Simulation summary

According to PBEsol+DMFT, ZnV2S6 (C2/m) has a largest lasting moment of a d shell in the paramagnet of 0.234 μB, a largest instantaneous moment of a d shell of 1.778 μB and a mass enhancement of the quasiparticles of 1.189.
According to PBEsol+DMFT, Ru5NiSi6 (C2/m, no. 12) ([010] axis strained uniaxially by -1%) has a largest lasting moment of a d shell in the paramagnet of 0.129 μB, a largest instantaneous moment of a d shell of 1.403 μB and a mass enhancement of the quasiparticles of 1.153.
At the PBEsol+DMFT level, Sc2Cr2CSi2 (C2/m, no. 12) shows a largest lasting moment of a d shell in the paramagnet of 0.175 μB, a largest instantaneous moment of a d shell of 1.913 μB and a mass enhancement of the quasiparticles of 1.183.
At the PBEsol+DMFT level, VCuCd2 (P4/mmm) shows a largest lasting moment of a d shell in the paramagnet of 3.608 μB and a largest instantaneous moment of a d shell of 3.788 μB.
At the PBEsol+DMFT level, Pd4Al (I4/m) (on the lattice of Ni4Al) shows a largest lasting moment of a d shell in the paramagnet of 0.014 μB, a largest instantaneous moment of a d shell of 0.662 μB and a mass enhancement of the quasiparticles of 1.029.
According to PBEsol+DMFT, Co7Pd (P-6m2, no. 187) has a largest lasting moment of a d shell in the paramagnet of 0.946 μB, a largest instantaneous moment of a d shell of 1.675 μB and a mass enhancement of the quasiparticles of 2.455.
At the PBEsol+DMFT level, Zr4NiGaN2 (P-6m2, no. 187) (biaxial ε∥ = -1.5%, (0001) plane) shows a largest lasting moment of a d shell in the paramagnet of 0.085 μB, a largest instantaneous moment of a d shell of 1.034 μB and a mass enhancement of the quasiparticles of 1.064.
At the PBEsol+DMFT level, LaPdPtGe2 (I-4m2, no. 119) shows a largest lasting moment of a d shell in the paramagnet of 0.019 μB, a largest instantaneous moment of a d shell of 0.741 μB and a mass enhancement of the quasiparticles of 1.007.
According to PBEsol+DMFT, VNi4S4 (I-42m, no. 121) has a largest lasting moment of a d shell in the paramagnet of 0.250 μB, a largest instantaneous moment of a d shell of 1.830 μB and a mass enhancement of the quasiparticles of 1.714.
According to PBEsol+DMFT, Ba2CoCuN2 (Pmmm, no. 47) has a largest lasting moment of a d shell in the paramagnet of 1.763 μB and a largest instantaneous moment of a d shell of 2.007 μB.
According to PBEsol+DMFT, Pd2AgCu2In (P-6m2, no. 187) (lattice parameters set to Ni2AgCu2In values) has a largest lasting moment of a d shell in the paramagnet of 0.016 μB, a largest instantaneous moment of a d shell of 0.637 μB and a mass enhancement of the quasiparticles of 1.009.
At the PBEsol+DMFT level, Ni6PdCo (P4/mmm, no. 123) shows a largest lasting moment of a d shell in the paramagnet of 1.419 μB, a largest instantaneous moment of a d shell of 1.807 μB and a mass enhancement of the quasiparticles of 2.768.
At the PBEsol+DMFT level, LiCuN (Pmn21) shows a largest lasting moment of a d shell in the paramagnet of 0.013 μB, a largest instantaneous moment of a d shell of 0.503 μB and a mass enhancement of the quasiparticles of 1.015.
At the PBEsol+DMFT level, RhCo3 (Imm2) shows a largest lasting moment of a d shell in the paramagnet of 0.749 μB, a largest instantaneous moment of a d shell of 1.636 μB and a mass enhancement of the quasiparticles of 2.055.
At the PBEsol+DMFT level, MgMnCl6 (P312) shows a largest lasting moment of a d shell in the paramagnet of 3.163 μB and a largest instantaneous moment of a d shell of 3.375 μB.
At the PBEsol+DMFT level, CoSn (C2/m, no. 12) shows a largest lasting moment of a d shell in the paramagnet of 0.258 μB, a largest instantaneous moment of a d shell of 1.396 μB and a mass enhancement of the quasiparticles of 1.503.
At the PBEsol+DMFT level, FeCo4Pd2Pt3 (Pmm2, no. 25) shows a largest lasting moment of a d shell in the paramagnet of 2.706 μB and a largest instantaneous moment of a d shell of 2.893 μB.
At the PBEsol+DMFT level, Ni6N (P-31m, no. 162) shows a largest lasting moment of a d shell in the paramagnet of 0.167 μB, a largest instantaneous moment of a d shell of 1.058 μB and a mass enhancement of the quasiparticles of 1.781.
At the PBEsol+DMFT level, Ti2CrIr2CuGa2 (P-4m2, no. 115) ([100] axis strained uniaxially by +0.5%) shows a largest lasting moment of a d shell in the paramagnet of 1.447 μB, a largest instantaneous moment of a d shell of 2.382 μB and a mass enhancement of the quasiparticles of 2.135.
At the PBEsol+DMFT level, AlMnPd6 (P4/mmm) shows a largest lasting moment of a d shell in the paramagnet of 3.989 μB and a largest instantaneous moment of a d shell of 4.082 μB.
At the PBEsol+DMFT level, WCo5 (Cmmm, no. 65) (biaxial ε∥ = +2.4%, (001) plane) shows a largest lasting moment of a d shell in the paramagnet of 0.479 μB, a largest instantaneous moment of a d shell of 1.528 μB and a mass enhancement of the quasiparticles of 1.712.
According to PBEsol+DMFT, MnFePt4Ga2 (P4/mmm, no. 123) has a largest lasting moment of a d shell in the paramagnet of 3.819 μB and a largest instantaneous moment of a d shell of 3.931 μB.
According to PBEsol+DMFT, SrPd4O8 (R-3m, no. 166) (biaxial ε∥ = -3%, (0001) plane) has a largest lasting moment of a d shell in the paramagnet of 1.516 μB and a largest instantaneous moment of a d shell of 1.635 μB.
At the PBEsol+DMFT level, L10 NiPt (P4/mmm, no. 123) (biaxial ε∥ = +1.2%, (100) plane) shows a largest lasting moment of a d shell in the paramagnet of 0.330 μB, a largest instantaneous moment of a d shell of 1.066 μB and a mass enhancement of the quasiparticles of 1.639.